Computed values

L12 Mn3Ge was studied in WC, where its magnetization M equals 1.7 μB per atom. In experiments on Mn3Ge (D0_22, I4/mmm), the saturation moment per atom is 0.23 μB (298 K, composition Mn3.4Ge).

Ga2Al3Sb5 (space group I-4m2) was studied in DFT (r2SCAN), where its formation energy equals -0.3 eV/atom.